aqueous [Sb(C2H4NO2)(OH)2(H2O)], roughly square pyramidal, singlet, ligand bound by 1 amine N and 1 carboxyl O; ligand, in any protonation state: glycinate by B3LYP-D4/C-PCM with no outer waters → Sb–O(carboxyl) distance 2.157 angstrom, Sb–N_amine bond distance 2.505 angstrom, shortest Sb–OH bond length 2.023 angstrom, longest Sb–OH bond 2.065 angstrom, bond length R(Sb–OH₂) 2.866 angstrom